Calculated properties

crystal & system & method & maximum bond angle θ(F-W-N) [deg] \\
\hline
gaseous WF5(NHtBu)⁻ & doublet, anion of: (tert-butylamido)pentafluorotungsten & ωB97X-D3(BJ) & 176 \\